Simulation summary

Zr3PtB3 [P1] by r2SCAN → ΔEf -1.0 eV/atom
TaVO4F2 [P1] by HSE06 → computed lowest direct bandgap 4.22 eV
LaHfSbO5 [P2] by r2SCAN+rVV10 → cell volume per atom 15 A^3/atom
BiScO2 [P-1] by r2SCAN+rVV10 → crystallographic density Dx 6.34 g/cc, energy relative to the most stable decomposition products 102 meV per atom, atomization energy per atom 5.74 eV/atom, electronic density of states at the Fermi level N(EF) 0.08 per eV per atom
ScIrH3 [P-3m1] by r2SCAN (remark: the crystal is unstable) → H2 removal energy averaged over the entire H2 content 0.17 eV per molecule
B9C3F15 [R-3] by HSE06 → computed energy gap 6.9 eV
FeAs [I4/mmm] by r2SCAN+rVV10 → ΔEf 0.1 eV/atom [observed: FeAs (westerveldite, Pnma): formation enthalpy -43.51 kJ/mol (298.15 K)]
Mn2HfSe4 [Pbam] by r2SCAN+rVV10 → computed energy gap 0.6 eV
MgBeH4 [Cmcm] by r2SCANh → cell volume per atom 9 A^3/atom
TiFe4ZnSi2 [P4/mmm] by r2SCAN → modulus of rigidity 115 GPa, elastic modulus (E) 277 GPa
InSiPS2 [P222] by r2SCAN → net spin moment 0.0 μB/atom
Zn2OTe [P-4m2] by r2SCAN+rVV10 → ΔEf -0.8 eV/atom